Calculated properties

Q: What does r²SCAN give for calcium substituting for lanthanum (CaLa) (site 2 of 2) in La$_6$PSb$_5$ (space group C2/m, No. 12) (1 in every 18 substituted) (remark: doubtful)?
A: The density of states within about 0.4 eV of the Fermi level is 0.275 states/eV per atom.

Q: What does WC give for AgCuAl$_6$ (space group Fm$\bar{3}$m, No. 225) (remark: doubtful)?
A: The density of states within about 0.4 eV of the Fermi level is 0.384 states/eV per atom.

Q: What does MS-B86bl give for sulfur substituting for phosphorus (SP) (next to 3 Mo and 3 W) in TaW$_2$MoP$_4$ (space group P3m1, No. 156) (1 in every 16 substituted)?
A: The density of states within about 0.4 eV of the Fermi level is 0.408 states/eV per atom.

Task: estimate the HSE06 result for ordered SrAg$_2$Sn$_{0.5}$Ge$_{1.5}$ (space group P$\bar{4}$m2, No. 115).
Answer: density of states within about 0.4 eV of the Fermi level 0.358 states/eV per atom